Computed values

When C on O's site next to interstitial H in α-Al2O3 [R-3c] (net spin 1 μB at charge -2 and 0 μB at charge -3) is calculated with r2SCAN (remark: one charge is never the lowest (negative U); the pair isn't bound at some charges; the carrier changes its orbital on the way; such barriers missed their lab check, and real ones can be far lower), the classical barrier for electron capture at charge state -2 (configuration-coordinate diagram) is 0.00 eV, the Marcus electron-capture barrier, q = -2 is 0.01 eV and the ΔEb for h⁺ capture (Marcus), initial charge state -3 is 0.66 eV.
When the (Au_Si + Ga_Si) complex in diamond cubic silicon (N↑ − N↓ equivalent to 1 μB at q = -1 and 0 μB at q = -2) is calculated with r2SCAN (remark: one charge would lose its carrier to a band; from an extrapolated curve; such barriers missed their lab check, and real ones can be far lower), the classical barrier for electron capture at charge state -1 (configuration-coordinate diagram) is 0.15 eV.